First-principles data

Compound  Functional  log10 k_fwd (s⁻¹) at 200 °C  log10 k_fwd (s⁻¹) at 300 °C  log10 k_fwd (s⁻¹) at 400 °C  log10 of the reverse reaction rate per site in s⁻¹ at unit coverages and 300 °C
splitting of Al(CH3)2* into co-products Al(CH3)* and CH3* on the (10-15) face of ruthenium  harmonic transition-state theory on RPBE//rev-vdW-DF2  12.7  12.7  12.7  5.5
the reaction CCC(C)O* → CCO* + C2* on Mo(110)  harmonic transition-state theory on RPBE//rev-vdW-DF2  12.6  12.9  13.1  3.0